First-principles data

We ran transition-state theory on HSE06-D3(BJ)//r2SCAN+rVV10 with a CCSD(T) cluster correction on the etch step (*CH2)(*O)2SiF + H(g) → (*CH2)(*O)SiHF + *O• (H• breaking the Si-O back bond, from the Si side; CH2 in place of one of the site's O neighbours) on α-cristobalite SiO2(101) with 4.9 single silanols per nm² (1.63 nm² cell) (remark: this method missed its lab check on barriers; a lower path may exist; semilocal DFT tends to lower or remove radicals' barriers; the saddle may be that of another motion) and found that its log10(r/s⁻¹) for barrier crossing per vacant site from the gas at 1 Torr and 25 °C is -34.8, its log10(r/s⁻¹) for barrier crossing per vacant site from the gas at 1 Torr and 250 °C is -17.7 and its log10(r/s⁻¹) for barrier crossing per vacant site from the gas at 1 Torr and 600 °C is -8.7.